Simulation summary

compound & space group & system & method & remark & energy of formation [eV/atom] \\
\hline
rhombohedral Se6 V1 Zr2 & R$\bar{3}$ & - & DFT (PBEsol) & doubtful: it includes the strain energy of another functional's geometry & -1.1 \\
monoclinic Ni3 Pt4 W2 & C2/m & - & r2SCAN meta-GGA & - & -0.2 \\
triclinic CuC$_3$NH$_4$I & P$\bar{1}$ & two-dimensional structure, 1 ML & r²SCAN+D4+SOC & doubtful: it includes the strain energy of another functional's geometry & -0.1 \\
orthorhombic Ca1 Cd1 O1 S1 & Pmm2 & - & HSE06 hybrid DFT & - & -1.7 \\
Mg4Au5Cu & P4/mmm & - & r2SCAN meta-GGA & - & -0.5 \\
orthorhombic N1 Rh1 Zr3 & Cmcm & - & r2SCAN meta-GGA & - & -1.2 \\
orthorhombic In1 Na5 O4 & Pmmn & - & HSE06 hybrid DFT & - & -1.4 \\
monoclinic Ag1 Ga1 V2 & P2$_1$/m & - & HSE06 hybrid DFT & - & 0.0 \\
monoclinic Sn2 Sr5 & C2/c & - & DFT (PBEsol) & - & -0.5 \\
tetragonal Fe1 Ni5 & P4/mmm & - & r2SCAN meta-GGA & - & 0.0 \\
hexagonal Mo2 S1 Se2 Te1 & P$\bar{6}$m2 & - & r²SCAN+D3(BJ) & - & -0.7 \\
Mg3V2O8 & Cmce & - & r2SCAN meta-GGA & - & -2.8 \\
monoclinic Ba1 Se3 Si1 & C2/m & - & rev-vdW-DF2 & doubtful: it includes the strain energy of another functional's geometry & -1.1 \\
monoclinic Nb4 Ni9 Ti2 & Cm & - & TM & doubtful: it includes the strain energy of another functional's geometry & -0.2 \\
CPb3 & Pmmn & - & rSCAN & doubtful: it includes the strain energy of another functional's geometry & 0.8 \\
trigonal Au2 In2 Sn1 & P$\bar{3}$m1 & - & DFT (PBEsol) & - & -0.2 \\